Simulation summary

Compound  Case  Functional  Remark  Core-level F 1s binding energy (from the vacuum level of the adsorbate-free surface, calibrated to one measured line) [eV]
hydroxylated (001) surface of monoclinic HfO2 with 7.6 bridging OH groups per nm²  F atom (bonded to Si, and to Hf of the surface) of intact adsorbed SiF4, adsorbed at an areal density of 0.95/nm²  PBEsol ΔSCF on r²SCAN+rVV10 geometries  its lab check passed, but had no case like this  690.64